First-principles data

| Crystal | System | Functional | Remark | out-of-plane IR intensity per cell [km/mol] |
|---|---|---|---|---|
| amorphous SiO2 slab bearing 4.1 OH per square nanometer of surface | band of the Si-O stretch of OH bonded to Si (mixed with the bend of OH bonded to Si; motion of the slab's own bonds; the higher in wavenumber of 2 such; one mode per cell) at the reacting site before the step O-H* + Si(nPr)(OMe)3 → O-Si(OMe)3* + C3H8, computational cell 1.5 nm² in area | DFT-PBEsol | not checked against measurements; one small patch, and a learned potential made the glass | 0.0 |